First-principles data

[PBEsol] Si on the Mo site at the tetragonal MoSi2(110)/Ti(0001) coincidence interface, one antisite per 0.71 nm² of interface, 4:9 surface-cell match, rotation angle 0.1°, Ti under 2.8% and 2.5% in-plane strain (remark: the same calculation in r2SCAN missed its lab check; an idealized interface, with no sites tried inside the Ti; the conductor would break within itself first): ΔW_sep (Rice–Wang) per antisite atom, antisite left on the Ti fracture surface, <0 embrittling = 0.02 eV
[r2SCAN] Al replacing Ru at the coincidence heterointerface of RuAl(110) and the N-terminated (111) face of TiN, antisite coverage of 1 per 1.64 nm², lattice matching 13:21 (surface cells), θ = 11.3°, ε(TiN) = 1.7%, -1.2% (remark: this method missed its lab check; an idealized interface, with no sites tried inside the TiN; the host has moments that may be an artifact): negative of the Rice–Wang embrittling potency for an antisite atom on the TiN fracture surface = -0.25 eV, areal change in work of separation, antisite atom on the TiN fracture surface = -0.02 J m⁻²